* TiTaCu2 (space group Pmmm): DFT-PBEsol (remark: without LO-TO splitting) highest zone-center phonon 269 cm⁻¹